Formula, Case, Method, Remark, Result
amorphous HfO2 with 6.7 OH per nm², "N atom (bonded to 2 C and Hf; accepting an H bond from O) of intact adsorbed Hf(NMe2)4, coverage 0.84 per nm²", r2SCAN+rVV10, "one small patch, and a learned potential made the glass; at best metastable, as a reacted form is lower; a bond of the surface opens", distance from N to its nearest bonded C neighbour 1.45 angstrom; longest N–C bond length 1.46 angstrom; r(N-Hf) 2.06 angstrom; H···A contact length of the accepted hydrogen bond (D = O) 1.87 angstrom; vertical offset Δz from the highest non-H atom of the pre-adsorption surface 1.1 angstrom
amorphous SiO2 with 4.1 OH per nm², "N atom (in a molecule with no bond to the surface; bonded to 3 C; accepting an H bond from O) of intact adsorbed NMe3, coverage 0.69 per nm²", r2SCAN+rVV10, "one small patch, and a learned potential made the glass; the surface is metastable, as it has a lower form; at best metastable, as a reacted form is lower", distance from N to its nearest bonded C neighbour 1.46 angstrom; longest N–C bond length 1.47 angstrom; H···A contact length of the accepted hydrogen bond (D = O) 1.46 angstrom; vertical offset Δz from the highest non-H atom of the pre-adsorption surface 0.8 angstrom
clean α-Al2O3(0001) slab, "N atom (bonded to 2 C and Zr, and to Al of the surface; one of 3 alike) of intact adsorbed Zr(NMe2)4, coverage = 0.73/nm2", r2SCAN+rVV10, -, distance from N to its nearest bonded C neighbour 1.47 angstrom; longest N–C bond length 1.49 angstrom; r(N-Zr) 2.34 angstrom; bond length between adsorbate N and surface Al 1.90 angstrom; vertical offset Δz from the highest non-H atom of the pre-adsorption surface 2.2 angstrom
bare Ru(0001) slab, "N atom (in C4H10NSi; bonded to 2 C and Si, and to Ru of the surface) of reacted SiH3(NEt2) (split into C4H10NSi (on Ru) and 3 × H (on Ru)), coverage = 0.99/nm2", r2SCAN+rVV10, other products may be lower, distance from N to its nearest bonded C neighbour 1.48 angstrom; longest N–C bond length 1.49 angstrom; r(N-Si) 1.82 angstrom; bond length between adsorbate N and surface Ru 2.22 angstrom; vertical offset Δz from the highest non-H atom of the pre-adsorption surface 2.3 angstrom